Simulation summary

Formula, Space group, Case, Functional, Remark, Result
W2ReS6, Cm, "atomically thin sheet, 1 layer thick", optB88-vdW, "doubtful: the k-mesh, or the interpolation on it, may be too coarse", DOS within ~0.2 eV of E_F 0.550 states/eV per atom
MgIn(110) surface, P4/mmm, 9.3-Å-thick slab, DFT (PBEsol), -, DOS within ~0.2 eV of E_F 0.455 states/eV per atom
NiPdSi2, Pmn21, "(100) surface, 8.5 Å film", AM05, -, DOS within ~0.2 eV of E_F 0.411 states/eV per atom
OsCoSb4, P2/m, -, DFT (LDA), doubtful, DOS within ~0.2 eV of E_F 0.174 states/eV per atom
TiNbC2(11-20) surface, R-3m, 9.3-Å-thick slab, DFT (PBEsol), -, DOS within ~0.2 eV of E_F 0.365 states/eV per atom
NiAs-type PtBi, P63/mmc, "(11-20) surface, 8.7 Å film", DFT (r2SCAN), -, DOS within ~0.2 eV of E_F 0.475 states/eV per atom
ordered Hf0.5Ti0.5Si(010) surface, P2_1/m, 3.7-Å-thick slab, DFT (PBEsol), -, DOS within ~0.2 eV of E_F 0.736 states/eV per atom
FeB-type manganese monoboride, -, -, DFT (LDA), -, DOS within ~0.2 eV of E_F 0.390 states/eV per atom; spin polarisation near the Fermi level 18.84 %; largest on-site spin moment 2.054 Bohr magnetons
KYAl8(010) surface, C2/m, 6.4-Å-thick slab, DFT (LDA), -, DOS within ~0.2 eV of E_F 0.377 states/eV per atom
CoNiSi4, R-3m, -, DFT (PBE), -, DOS within ~0.2 eV of E_F 0.191 states/eV per atom
MoGeSi, Cmcm, -, DFT (r2SCAN), doubtful, DOS within ~0.2 eV of E_F 0.096 states/eV per atom
NaHg2, P6/mmm, -, r²SCAN+D4+SOC, doubtful, DOS within ~0.2 eV of E_F 0.397 states/eV per atom; mean magnitude of the group velocity on the Fermi surface 7.829 10⁵ m/s
silicon ditelluride, P-3m1, -, DFT (LDA), -, DOS within ~0.2 eV of E_F 0.488 states/eV per atom; mean magnitude of the group velocity on the Fermi surface 5.546 10⁵ m/s
HgAg3, Pm-3m, -, DFT (PBE), -, DOS within ~0.2 eV of E_F 0.248 states/eV per atom; mean magnitude of the group velocity on the Fermi surface 13.43 10⁵ m/s
indium bismuthide, -, "(100) surface slab, ≈10 Å thick, Bi → P substitution at the outermost Bi sites", DFT (LDA), doubtful, DOS within ~0.2 eV of E_F 0.298 states/eV per atom
Fe3NiB2(110) surface, Fmm2, 3.6-Å-thick slab, DFT (PBEsol), doubtful, DOS within ~0.2 eV of E_F 0.732 states/eV per atom